Calculated properties

Crystal	Symmetry	Theory	Remark	Formation energy per atom [eV atom⁻¹]
Sn5C4Ge	R3m	r2SCAN+SOC	doubtful: it includes the strain energy of another functional's geometry	0.74